Calculated properties

With TPSS, we obtain for Pb substituting for Ti in δ-TiH2 (space group Fm-3m) (1 in 8) (remark: doubtful: it includes the strain energy of another functional's geometry) a substitution energy of 4.92 eV. Calculations on AsGaInSb (space group R3m) with GGA-PBE yield a lattice constant a of 4.379 Å, a lattice constant c of 21.45 Å, a density of 5.331 g/cm³, a mean distance to the nearest neighbour of 2.591 Å and a shortest distance between two atoms of 2.500 Å. Calculations on a (001) slab of rock-salt yttrium antimonide (18.6 Å thick film) with GGA-PBE yield a surface energy of 0.53 J/m2. With GGA-PBEsol, we obtain for C6NbTa2Ti3 (space group P2/m) a density of states within about 0.4 eV of the Fermi level of 0.289 states/eV per atom and an energy of mixing from TiTaC2 and TiNbC2 in the P2/m structure of -1.283 meV/atom. Calculations on cubic SrZrO3 (space group Pm-3m) with GGA-PBE yield a calculated widest gap near the Fermi level of 3.331 eV and a calculated gap between filled and empty levels of 3.331 eV. With rev-vdW-DF2, we obtain for a 2D sheet of Br6FeNi2 (space group C2/m) (1-layer) a largest spin moment on one atom of 3.493 μB. Calculations on Ni replacing Au (Ni_Au) (site 2 of 2) in Ag3Au3Sn2 (space group Amm2) (on 1 of 12 sublattice sites) with AM05 (remark: doubtful: it includes the strain energy of another functional's geometry) yield a substitution energy of 0.28 eV. With GGA-PBE, we obtain for a neutral C vacancy defect (Vac_C) (site 2 of 5) in C5PbSi4 (space group R3m) (30 atoms per supercell) a mean outward shift of the defect site's first shell of neighbours of 0.017 Å and a largest shift of a host atom of 0.263 Å. With GGA-PBE, we obtain for a neutral Sb-on-Au antisite (Sb_Au) (next to 9 Au and 3 Sb) in Au5Sb (space group R32) (24-atom simulation cell, Sb-rich chemical potentials) (remark: doubtful: it includes the strain energy of another functional's geometry) a formation energy of 1.29 eV. With GGA-PBE, we obtain for a (11-20) slab of AgInSn (space group P3m1) (6.8 Å thick film) a work function of 4.12 eV. With PBE+D3(BJ), we obtain for ReSSe (space group P-6m2) a volume of 17.8 Å³/atom. With GGA-PBEsol, we obtain for a (10-10) slab of BiIn2Te3 (space group P-3m1) (3.8 Å thick film) a mean distance to the nearest neighbour of 2.839 Å, a distance between the film's outermost nuclei of 3.657 Å and a shortest distance between two atoms of 2.751 Å. Calculations on a (111) film of NiAg3 (about 9 Å thick) with DFT-LDA yield a work function of 4.96 eV. Calculations on the (11-20) surface of SrZnAlSi2 (space group P3m1) (6.2 Å film) with PBE+D4 yield a surface energy of 0.95 J/m2. With GGA-PBEsol, we obtain for Pb substituting for Ga in InGaO3 (space group R-3) (25% Pb) a lattice constant a of 5.378 Å, a lattice constant c of 14.25 Å, a mean distance from the doped site to its 6 nearest neighbours of 2.288 Å and a change in volume per atom of 6.239 %. Calculations on Cu replacing Zn (Cu_Zn) in cubic perovskite potassium zinc fluoride (space group Pm-3m) (on 1 of 8 sublattice sites) with GGA-PBE yield a net spin moment of the cell of 1 μB and a largest spin moment on one atom of 0.706 μB. Calculations on NbP2Ta (space group P-6m2) with GGA-PBE yield a lattice constant a of 4.244 Å, a lattice constant c of 4.972 Å, a density of 7.188 g/cm³, a mean distance to the nearest neighbour of 2.450 Å and a mean distance from P to its 5 nearest neighbours of 2.465 Å. With r2SCAN meta-GGA, we obtain for the (100) surface of SnSiO4 (space group I-4) (5.3 Å film) an ionization potential of 8.04 eV. With r2SCAN meta-GGA, we obtain for AuGa (space group Pnma) a density of states within about 0.2 eV of the Fermi level of 0.240 states/eV per atom. Calculations on a (001) slab of nickel monosilicide (space group Pmmn) (4.7 Å thick film) with DFT-LDA (remark: doubtful) yield a density of states within about 0.2 eV of the Fermi level of 0.353 states/eV per atom. With PBE+D3, we obtain for a 2D sheet of Hg2O4Si (space group Fddd) (2 layers thick) a calculated smallest direct gap of 2.990 eV. Calculations on a neutral Fe vacancy in KFeSe2 (space group C2) (32-atom cell, from the pure elements) with SevenNet-l3i5 (machine-learned potential) yield a formation energy of 1.30 eV. With GGA-PBE, we obtain for a (001) slab of reidite (zirconium silicate) (5.3 Å thick film) a mean distance to the nearest neighbour of 1.741 Å, a distance between the film's outermost nuclei of 4.330 Å and a shortest distance between two atoms of 1.668 Å. Calculations on AlInPSb (space group R3m) with GLLB-SC yield a calculated band gap of 0.60 eV. With GGA-PBE, we obtain for O replacing F (O_F) in silver tetrafluoroaurate (space group I4/mcm) (O doping level: 6.25%) a net spin moment of the cell of 1 μB and a largest spin moment on one atom of 0.222 μB. Calculations on a (010) slab of Al3As2Sb (space group Imm2) (12.4 Å thick film) with GGA-PBEsol yield a mean distance to the nearest neighbour of 2.486 Å, a distance between the film's outermost nuclei of 10.82 Å and a shortest distance between two atoms of 2.452 Å. Calculations on N2OSiTi (space group Cc) with DFT-LDA (remark: doubtful) yield an electron effective mass of 3.65 m_e. Calculations on a (110) slab of HINaRb (space group P4mm) (9.2 Å thick film) with GGA-PBE yield an ionization potential of 4.57 eV. With optB88-vdW, we obtain for SnSiC2 (space group P-4m2) a highest zone-centre vibration of the computed cell of 693.9 cm⁻¹ and an energy of mixing from SiC and SnC in the F-43m structure of 110.2 meV/atom. Calculations on the (0001) surface of hcp Co (space group P63/mmc) (15.9 Å film) with LDA (VWN) yield a magnetic moment of 1.58 μB/atom. Calculations on a neutral As vacancy defect (Vac_As) in antimony arsenide (space group R3m) (32-atom simulation cell, As-rich chemical potentials) with GGA-PBEsol yield a formation energy of 1.44 eV. With GGA-PBE, we obtain for C2SiW (space group R3m) a lattice constant a of 3.109 Å, a lattice constant c of 16.86 Å, a density of 8.329 g/cm³, a mean distance to the nearest neighbour of 1.939 Å and a shortest distance between two atoms of 1.878 Å.